Calculated properties

cubic indium arsenide (F-43m, cubic), La(In) defect
functional: DD-RSH-CAM
remark: this charge state isn't settled
shortest La–As bond length, q = +1: 2.87 Å
off-center distance of the La dopant, charge state +1: 0.90 Å
shortest La–As bond length, q = 0: 2.83 Å
off-center distance of the La dopant, charge state 0: 0.36 Å